Simulation summary

Q: What does DFT (r2SCAN) give for TlBiF₆ (thallium bismuth fluoride) (space group P6̄)?
A: The shear modulus is 24 GPa and the Young's modulus is 64 GPa.

Task: estimate the DFT (r2SCAN) result for MnPa2O6 (space group C2/c).
Answer: mean voltage with Li down to 0.05 V 0.38 V, capacity for Li down to 0.05 V 525 mAh/g and change of volume with Li down to 0.05 V 80 %